{"formula": "polar o-Hf0.5Zr0.5O2 with 3.12% of the cations replaced by Mg and 1.56% of the O sites left vacant as compensation", "case": "ε_biax = -3%, (001) film, one Zr16Hf15MgO63 SQS, monodomain, axes: 1 long, 3 along P (P = 0 in fluorite)", "xc": "r2SCAN+rVV10", "remark": "not checked against measurements", "elastic constant C44 [GPa]": 89, "elastic constant C55 [GPa]": 101, "elastic constant C66 [GPa]": 146}
{"formula": "Fe", "sg": "Im-3m", "case": "[111] tensile deformation with full transverse and shear relaxation", "xc": "PBEsol", "remark": "past the first instability in PBEsol", "stiffness of the softest long-wavelength acoustic wave (at 25% tensile strain) [GPa]": -4.6}
{"formula": "dissociative electron attachment to gas-phase RhCl producing Rh⁻ and Cl", "xc": "PBE0-D3(BJ)//ωB97X-D3(BJ)", "remark": "not checked against measurements; an atom's spin-orbit lowering may be too small", "thermochemical threshold energy at 0 K [eV]": 2.60}
{"formula": "two-atom system of uncharged Ne and La in free space", "case": "lowest state found, referenced to the free atoms", "xc": "scalar-relativistic r2SCAN", "remark": "not checked against measurements; r2SCAN's free La atom has a configuration that isn't the lowest in CCSD(T)", "interaction energy (1.5 Å apart) [eV]": 13.28, "interaction energy (1.6 Å apart) [eV]": 9.220, "interaction energy (1.8 Å apart) [eV]": 4.415, "interaction energy (2 Å apart) [eV]": 2.034, "interaction energy (2.2 Å apart) [eV]": 0.899, "interaction energy (2.4 Å apart) [eV]": 0.408}
{"formula": "gas-phase dissociative ionization e⁻ + WF6(SMe2) → WF5(SMe2)⁺ + F + 2 e⁻", "xc": "PBE0-D3(BJ)//ωB97X-D3(BJ)", "remark": "not checked against measurements", "thermochemical threshold energy at 0 K [eV]": 11.66}
{"formula": "Mo2N", "sg": "I41/amd", "case": "Si interstitial", "xc": "PBEsol on r2SCAN geometries", "remark": "not checked against measurements; the host's order may not be its lowest; the perfect host can distort, which makes this less sure; a lower, rearranged form of the interstitial may be missing; a lower, disordered structure isn't counted", "solution energy (against bulk Si) [eV]": 3.36}
{"formula": "an isolated pair of neutral V and La atoms", "case": "lowest electronic state found, classical scattering by the repulsive part of the potential, by centre-of-mass energy", "xc": "scalar-relativistic MP2", "remark": "not checked against measurements; less sure, as one determinant describes the pair poorly; far from CCSD(T), as second order isn't enough", "momentum-transfer cross section (at 100 eV) [Å²]": 4.32, "momentum-transfer cross section (at 300 eV) [Å²]": 2.74, "momentum-transfer cross section (at 1000 eV) [Å²]": 1.47, "momentum-transfer cross section (at 3000 eV) [Å²]": 0.774}
{"formula": "methylated amorphous SiO2 (a model of SiOCH), with 2.8 Si-CH3 and 1.4 OH per nm²", "case": "reaction O-H* + Ru(EtCp)2 → O-Ru(EtCp)* + EtCpH (Ru(EtCp)2 = bis(ethylcyclopentadienyl)ruthenium) at a full inhibitor layer of bis(dimethylamino)dimethylsilane (bound by SiMe2(NMe2)2 + H* → SiC4H12N* + C2H7N; 0.7 per nm²), 1.45 nm² cell", "xc": "rev-vdW-DF2//r2SCAN+rVV10", "remark": "not checked against measurements; an unconfirmed saddle; one patch of a glass that a learned potential made; the slab may have a lower form", "transition-state energy (relative to the separated reactants) [eV]": 1.70, "activation barrier (from the adsorbed state) [eV]": 2.41, "shift of the transition-state energy by the inhibitor (inhibited less uninhibited surface, each at its best site) [eV]": 0.50}
{"formula": "amorphous Si3N4 with 4.3 NH2 and 4.3 NH per nm²", "case": "RuO4 adsorbed on a full inhibitor layer of butanoic acid (bound by nPrCOOH + NH2* → C4H7O2* + NH3; 4.3 per nm²), less one molecule per cell,, 1.16 nm² cell", "xc": "transition-state theory on HSE06-D3(BJ)//r2SCAN+rVV10", "remark": "not checked against measurements; its electronic state is in doubt; one patch of a glass that a learned potential made; the slab has a lower form; with estimated vibrations", "Arrhenius activation energy of molecular desorption (250 °C) [eV]": 0.27, "log10 of the rate constant of molecular desorption in s⁻¹ (150 °C)": 12.1, "log10 of the rate constant of molecular desorption in s⁻¹ (250 °C)": 12.8}
{"formula": "reaction SiH2Cl2(g) + Si2Cl6(g) → SiHCl2SiCl3(g) + SiHCl3(g)", "xc": "r2SCAN-D4//ωB97X-D3(BJ)", "remark": "not checked against measurements", "activation enthalpy at 298 K (from separated reactants, singlet path) [kJ/mol]": 258.8}
{"formula": "gaseous GeHF", "case": "name: fluorogermylene", "xc": "ωB97M-V//ωB97X-D3(BJ)", "Ge 4p share of the extra electron's orbital in the relaxed anion [%]": 94, "F 2p share of the extra electron's orbital in the relaxed anion [%]": 5, "root-mean-square radius of the extra electron's orbital in the relaxed anion [Å]": 2.0}
{"formula": "a 3-atom Cu cluster on Ta(110)", "case": "lowest form found, unreacted with the surface", "xc": "r2SCAN+rVV10", "remark": "this method missed its lab check", "binding energy per atom against isolated adatoms (positive if bound) [eV]": 0.09, "energy to detach one atom as an isolated adatom [eV]": 0.16, "energy per atom relative to the bulk metal [eV]": -0.04, "binding energy per atom against free atoms (positive if bound) [eV]": 4.18}
{"formula": "Langmuir–Hinshelwood step acac(a) + H2O2(a) → Hacac(a) + OOH(a) over Ir(111)", "case": "Hacac: acetylacetone (enol), acac: acetylacetonate", "xc": "optB88-vdW//rev-vdW-DF2", "remark": "not checked against measurements", "reaction energy (each species adsorbed separately) [eV]": 0.05}
{"formula": "decomposition of adsorbed Al(acac)(N(CH3)2)2 to adsorbed Al(acac)(N(CH3)2) and adsorbed N(CH3)2 on the Al/Ni-terminated (110) surface of NiAl", "case": "acac: acetylacetonate", "xc": "optB88-vdW//rev-vdW-DF2", "remark": "the same calculation in rev-vdW-DF2 missed its lab check", "activation barrier from the adsorbed reactant [eV]": 0.31, "energy of the transition state relative to the gas-phase reactant [eV]": -1.92}
{"formula": "amorphous In-Ga-Zn oxide (In:Ga:Zn = 1:2:1)", "case": "O atom (neighbours Ga at 1.89 Å (which has 4 O), In at 2.20 Å (5 O), In at 2.24 Å (5 O); 2.34 Å from the defect) at an O vacancy (charge +1; the missing O was bonded to 3 In; nearest metals In at 2.0 Å, In at 2.2 Å, In at 2.8 Å, Ga at 3.3 Å and Ga at 3.9 Å)", "xc": "r2SCAN", "remark": "a learned potential made the glass; this form is never the stable one in HSE06", "net s spin on the atom (in its PAW sphere) [electrons]": 0.008, "net p spin on the atom (in its PAW sphere) [electrons]": 0.050}
{"formula": "a free-standing (-111) film of 5 cation layers cut from monoclinic (P21/c) ZrO2", "case": "with 2 × (O replaced by 2 F) on each face per 44 Å² cell", "xc": "r2SCAN+rVV10", "remark": "not checked against measurements", "change from the bulk in the spacing between cation layers 1 and 2 (counted from the face with the higher vacuum level) [%]": 0.9, "change from the bulk in the spacing between cation layers 2 and 3 (counted from the face with the higher vacuum level) [%]": 0.6, "change from the bulk in the spacing between cation layers 3 and 4 (counted from the face with the higher vacuum level) [%]": 0.5, "change from the bulk in the spacing between cation layers 4 and 5 (counted from the face with the higher vacuum level) [%]": 0.3}
{"formula": "V_O in a-In-Zn-O (In:Zn = 1:1)", "case": "N = 162 atoms, sample 5, E_F − E_CBM = 0, with respect to ½O2", "xc": "HSE06 (relaxed in HSE06)", "remark": "a learned potential made the glass; not checked against measurements; corrected for the glass's own relaxation", "formation energy at the most stable site (charge +2) [eV]": 1.69}
{"formula": "bare C54-TiSi2(001)", "case": "reaction Hf(NMe2)4 → C8H23HfN4* + H* (by C-H scission; Hf(NMe2)4 = tetrakis(dimethylamido)hafnium) at a full inhibitor layer of butanal (bound by butanal → C4H7O* + H*; 3.8 per nm²), 1.57 nm² cell, gas at 10 Pa", "xc": "transition-state theory on rev-vdW-DF2//r2SCAN+rVV10", "remark": "not checked against measurements; a product has no bond to the surface, and might desorb; an unconfirmed saddle; the inhibitors move aside, over an unknown barrier; the slab has a lower form; with estimated vibrations", "log10 of the reverse rate constant in s⁻¹ (250 °C)": 11.5}
{"formula": "hydroxylated wurtzite ZnO(0001) with a bridging OH density of 5.6 × 10¹⁴ cm⁻²", "case": "C atom (in C2H5Zn; bonded to 3 H and C) of the adsorbed product of the step O-H* + ZnEt2 → O-ZnEt* + C2H6, surface coverage 0.92 nm⁻²", "xc": "r2SCAN ΔSCF on r2SCAN+rVV10 geometries", "remark": "its lab check passed, but had no case like this; the slab has an unscreened polarization field; the slab's own field lowers the top's lines by roughly 0.2 eV against the substrate's; the product may have lower forms", "core-level C 1s binding energy (from the vacuum level of the adsorbate-free surface, calibrated to one measured line) [eV]": 288.21}
{"formula": "La3Pd5Si", "sg": "Imma", "case": "r2SCAN structure, axes a < c < b", "xc": "LAK + Boltzmann transport with a constant mean free path", "remark": "not checked against measurements", "transverse orbital magnetoresistance Δρ/ρ (averaged over three axes, with field times mean free path at 100 T nm) [%]": 3.0, "transverse orbital magnetoresistance Δρ/ρ (averaged over three axes, with field times mean free path at 1000 T nm) [%]": 72, "longitudinal orbital magnetoresistance Δρ/ρ (averaged over three axes, with field times mean free path at 100 T nm) [%]": 1.5, "longitudinal orbital magnetoresistance Δρ/ρ (averaged over three axes, with field times mean free path at 1000 T nm) [%]": 32}
{"formula": "amorphous InGaZnO_x (In/Ga/Zn molar ratio 5/1/3)", "case": "O atom (bonded to 1 In, 1 Ga and 1 Zn; 2.85 Å from the defect) at an O vacancy holding one H (charge -1; as H on metal; the missing O was bonded to 2 In, 1 Ga and 1 Zn; nearest metals Ga at 2.0 Å, In at 2.2 Å, In at 2.2 Å, Zn at 2.3 Å and In at 3.4 Å)", "xc": "HSE06 on r2SCAN geometries", "remark": "such values missed their lab check; a learned potential made the glass; it may ionize in a larger cell; metals trap two of the electrons, and in HSE06 such forms are almost never as stable as charge +1", "quadrupole coupling C_Q of ¹⁷O [MHz]": 5.26}
{"formula": "C2H5 adsorbed on the Rh (211) facet", "xc": "rev-vdW-DF2", "remark": "this method missed its lab check", "formation energy (against CH4(g) and H2(g)) [eV]": 0.59}
{"formula": "wurtzite GaN(0001) thin-film capacitor with its top and bottom Ni(111) electrodes shorted together", "case": "8-cation-layer film, fcc Ni electrodes strained to the film's lattice, monodomain, sharp interfaces", "xc": "LDA on r2SCAN+rVV10 geometries", "remark": "the same calculation in HSE06 missed its lab check; in GaN, electron barriers came out too high and hole barriers too low", "electron barrier (interface that the polarization points away from) [eV]": 0.69, "electron barrier (interface that the polarization points toward) [eV]": 1.14, "hole barrier (interface that the polarization points away from) [eV]": 1.25, "hole barrier (interface that the polarization points toward) [eV]": 0.80}
{"formula": "ZrO2:Ti (Pca2₁, Ti on 3.12% of cation sites)", "case": "at zero stress, single quasirandom Zr31TiO64 supercell without domain walls, tensor axes: 1 long axis, 3 along P (P = 0 in fluorite)", "xc": "PBEsol", "remark": "not checked against measurements", "piezoelectric constant e33 [C/m²]": -1.73, "piezoelectric constant e31 [C/m²]": -2.03, "piezoelectric constant e32 [C/m²]": -2.05, "piezoelectric constant e15 [C/m²]": -0.37, "piezoelectric constant e24 [C/m²]": 0.77}